Computed values

We ran PBEsol on a neutral vacancy on the Ga sublattice (VGa) in chalcopyrite GaCuSe$_2$ (32-atom simulation cell) and found that its average outward displacement of the defect's nearest neighbors is -0.169 angstrom and its max. displacement of host atoms is 0.172 angstrom.
We ran r2SCAN on the (010) surface of Sn$_2$Pb$_3$S$_5$ (C2/m) (5.8 Å thick layer) and found that its valence band maximum below the vacuum level is 4.5 eV.